r2SCAN predicts that the AlAsGa2Se3(10-1) surface in Cm has an E_surf of 0.52 J/m^2.
r2SCAN+rVV10 predicts that the (111) facet of Th-Al compound Th2Al in I4/mcm has a vacuum work function of 3.43 eV.
r2SCAN+rVV10 gives the Ca-Pd-Zn compound Ca2PdZn in R3m an incompressibility of 32 GPa.
HSE06 gives Ca4In6O13 (calcium indium oxide) in Iba2 a calculated bandgap of 2.10 eV.